First-principles data

Q: What does PBEsol at r2SCAN's lattice give for the point defect S_O in bixbyite In2O3 (charge +2, C1 symmetry, local vibrational mode: the only one, mainly a stretch of O-S) (remark: its lab check passed, but had no case like this)?
A: The vibrational frequency in the harmonic approximation is 734 cm^-1.

Task: estimate the rev-vdW-DF2//r2SCAN+rVV10 result for the ligand transfer F* + SiCl(CH3)3 → Cl* + SiF(CH3)3, which hands Cl to a top Al atom (originally bonded to 5 F) on α-AlF3(01-12), five-coordinated site (simulation cell with a 1.92 nm² cross-section parallel to the surface) (remark: not checked against measurements).
Answer: adsorption energy E_ads prior to reaction, with negative values for exothermic adsorption -0.98 eV and reaction energy with products still adsorbed, relative to the separated reactants -0.92 eV